DFT results

Crystal; Space group; Method; Mean electron mass [electron masses]
BaBi2S4; P-6; r²SCAN+rVV10; 0.52
Cs3Fe2S4; Pnma; r²SCAN+rVV10; 35.00
Li₂Hg₂TeO₆; C2/m, #12; DFT (r2SCAN); 0.66
Cs₃RbNa₂Bi₂; P3m1, #156; r²SCAN+rVV10; 0.15
IrP₂ (iridium diphosphide); P2₁/c, #14; DFT (r2SCAN); 0.88
C₁₂H₁₀CdN₆O₃; P-1, #2; r²SCAN+rVV10; 7.20
Rb₂NdErTe₄; P2/m, #10; r²SCAN+rVV10; 0.52
RbTlHgCl4; P21/m; r²SCAN+rVV10; 1.40
Sr2Fe(PO4)3; C2/c; r²SCAN+U; 25.00
KMnCl3·2H2O; P-1; r²SCAN+U; 0.42
Sc₂V₄O₉; P2/c, #13; r²SCAN+U; 30.00
SrCa₃Hf₄O₁₂; Pm, #6; DFT (r2SCAN); 0.88